First-principles data

- wurtzite aluminum nitride, carbon-yttrium pair (C_N–Y_Al): DFT-HSE06 (remark: C_N–Y_Al(+4) may not be converged; shallow levels aren't counted) highest stable charge state 4 e
- scheelite-type barium molybdate (space group I41/a), fluorine-for-oxygen substitution (F_O): r²SCAN with HSE06 band edges unpaired electron count at charge +1 0.00, unpaired electron count at charge 0 1, unpaired electron count at charge -1 0.00
- ε-Au3In, neutral gold vacancy (V_Au), 4e site (0.25, 0.0, 0.67), under Au-rich conditions: DFT-r2SCAN defect formation enthalpy ΔHf 0.19 eV
- lanthanum orthophosphate (LaPO4) (space group P21/c), (001) surface, terminated by a half layer of O, with La beneath: DFT-r2SCAN computed surface bandgap Eg 4.83 eV
- cadmium cyanamide (CdCN2) (space group R-3m), cobalt-for-cadmium substitution (Co_Cd): r²SCAN with HSE06 band edges PL FWHM (300 K, hole capture, initial charge -1) 0.56 eV
- BiSbAs (space group C2/m): r²SCAN+rVV10 monolayer electron affinity 3.74 eV, geometric thickness of one layer (without vdW radii) 1.82 Å, d_interlayer (bulk) 3.84 Å, minimum interatomic separation between neighbouring layers 3.29 Å
- BaNiO2(111) surface (space group Cmcm), terminated by a half layer of Ba, with O beneath: r²SCAN+U average surface energy of the two slab faces 1.13 J/m^2, lowest empty surface level below the bottom of the conduction band 0.68 eV, azimuthally averaged mean surface stress (tensile > 0) 0.7 N/m
- AgCd2GaSe4 (space group I-42m), antisite cadmium on the silver sublattice (Cd_Ag), under the most favorable growth conditions for the defect: r²SCAN+rVV10 with HSE06 band edges (remark: further charges may be stable) charge-state +1 formation energy (EF at the VB maximum) -0.67 eV, charge-state 0 formation energy (EF at the VB maximum) 0.76 eV
- NaAg2OsBr8 (space group P2/m): DFT-HSE06 computed monolayer energy gap 0.35 eV
- barium chloroplatinate (BaPtCl6) (space group C2/c), sodium-for-barium substitution (Na_Ba), assuming phase equilibrium with the bulk decomposition products: r²SCAN+rVV10 with HSE06 band edges (remark: further charges may be stable) E_form (EF at midgap) 1.11 eV
- L12 Ni3Ge (space group Pm-3m), dilute Ga solute: DFT-r2SCAN (remark: it replaces Ge) dissolution enthalpy under solute-saturated conditions -0.01 eV, volume change 0.2 Å³ per solute atom
- Ba3Sn2 (space group P43212), antimony-for-tin substitution (Sb_Sn): DFT-HSE06 (remark: further charges may be stable) E(+/0) - E_VBM 0.73 eV, E_CBM - E(+/0) 0.02 eV